MoCl5 on Mo(321) with 10.8 preadsorbed H atoms per nm² (1.11 nm² surface supercell) was studied in optB88-vdW//rev-vdW-DF2 (remark: the same calculation in rev-vdW-DF2 missed its lab check on clean surfaces; it may split as it lands), where its adsorbate binding energy (negative = attractive) equals -5.13 eV.
Within optB88-vdW//rev-vdW-DF2, N2 on Ru(0001) with 9.8 preadsorbed CO per nm² (1.02 nm² surface supercell) (remark: the same calculation in rev-vdW-DF2 missed its lab check on clean surfaces) is found to have an adsorbate binding energy (negative = attractive) of -0.69 eV and a weakening of adsorption relative to the clean surface (positive if weaker) of 0.04 eV.